Simulation summary

Task: estimate the optB88-vdW result for Zr substituting for Nb in C15 NbCo2 in Fd-3m (1 in 8).
Answer: DOS near E$_{F}$ (about ±0.4 eV) 1.551 states/eV per atom, net spin magnetisation per cell 0.035 μ_B and largest local spin magnetic moment μ$_{spin}$ 0.002 μ_B

Task: estimate the optB88-vdW result for neutral Nb on the W site (NbW) in NbWSe$_{4}$ in P$\bar{6}$m2 (24-atom cell).
Answer: DOS near E$_{F}$ (about ±0.4 eV) 0.577 states/eV per atom

Q: What does r2SCAN give for neutral interstitial B (B$_\text{i}$) in Ti$_{2}$TaNbRu$_{4}$ in P4/mmm (32-atom cell)?
A: The DOS near E$_{F}$ (about ±0.4 eV) is 0.575 states/eV per atom.

Q: What does PBE give for neutral interstitial C (C$_\text{i}$) in V$_{5}$Si$_{3}$ in P6$_{3}$/mcm (32-atom cell)?
A: The DOS near E$_{F}$ (about ±0.4 eV) is 0.810 states/eV per atom.

Q: What does SCAN give for a neutral N-on-C antisite (site 2 of 2) in Nb2CN in Imma (32-atom cell)?
A: The DOS near E$_{F}$ (about ±0.4 eV) is 0.351 states/eV per atom.

Task: estimate the PBE result for an O atom occupying a N lattice site (ON) in Ti$_{2}$CN in R$\bar{3}$m (14.3% O).
Answer: DOS near E$_{F}$ (about ±0.4 eV) 0.337 states/eV per atom

Q: What does TPSS give for Ag substituting for Pd in SrPd2As2 in I4/mmm (25% Ag)?
A: The DOS near E$_{F}$ (about ±0.4 eV) is 0.357 states/eV per atom.

Q: What does LDA give for Sb substituting for Te (site 4 of 4) in WTe2 in Pmn21 (12.5% Sb)?
A: The DOS near E$_{F}$ (about ±0.4 eV) is 0.306 states/eV per atom.

Q: What does PBE give for spinel Ni$_{3}$O$_{4}$?
A: The DOS near E$_{F}$ (about ±0.4 eV) is 0.695 states/eV per atom.

Q: What does PBEsol give for a Te atom occupying an As lattice site (TeAs) in In$_{3}$NPAs in P3m1 (1 in 9)?
A: The DOS near E$_{F}$ (about ±0.4 eV) is 0.105 states/eV per atom.

Task: estimate the GFN1-xTB (tight binding) result for an In atom occupying a Si lattice site (InSi) (next to 4 Ge) in Si$_{4}$CGe$_{3}$ in R3m (25% In).
Answer: DOS near E$_{F}$ (about ±0.4 eV) 0.261 states/eV per atom

Task: estimate the PBE result for MgSi2 in R-3m (remark: doubtful).
Answer: DOS near E$_{F}$ (about ±0.4 eV) 0.282 states/eV per atom

Q: What does revTPSS give for TiTaMo2Si8 in C222?
A: The DOS near E$_{F}$ (about ±0.4 eV) is 0.370 states/eV per atom.

Q: What does PBE give for a neutral Cd-site vacancy (VCd) in Mg$_{5}$Cd in C2/m (36-atom cell)?
A: The DOS near E$_{F}$ (about ±0.4 eV) is 0.405 states/eV per atom.

Task: estimate the PBEsol result for a Ge atom occupying an As lattice site (GeAs) (8-fold site) in Hf$_{2}$SiAs$_{3}$ in P$\bar{4}$m2 (1 in 12).
Answer: DOS near E$_{F}$ (about ±0.4 eV) 0.281 states/eV per atom

Q: What does r2SCAN give for a Sn atom occupying an In lattice site (SnIn) in Mg$_{5}$In in P$\bar{6}$2m (1 in 6) (remark: doubtful)?
A: The DOS near E$_{F}$ (about ±0.4 eV) is 0.375 states/eV per atom.